[r²SCAN] an extra Ti atom in hydrogenated amorphous silicon nitride (SiN:H) with 20% H, charge +4, mean over cells' lowest sites (remark: this method missed its lab check; the glass is a bond-switching model): first-neighbour distance of the Ti atom = 1.86 Å